FeMgGe2O6 (C2/c, monoclinic) was studied in r2SCAN+U, where its heat of formation equals -2.10 eV/atom.

AlNb3C2 (P63/mmc, hexagonal) was studied in r2SCAN, quasi-harmonic to first order, where its r²SCAN orientation-averaged coefficient of linear thermal expansion at 300 K equals 6.2 10⁻⁶/K, its average linear thermal expansion coefficient from 300 to 1000 K calculated with r2SCAN equals 7.4 10⁻⁶/K, its r2SCAN-calculated mean Grüneisen constant at 300 K equals 1.60, its thermal pressure coefficient αK_T at 300 K calculated with r²SCAN equals 3.85 MPa/K, its coefficient of thermal expansion α_a in the a direction at 300 K calculated with r2SCAN equals 6.9 10⁻⁶/K and its α_b (300 K, r2SCAN) equals 6.9 10⁻⁶/K.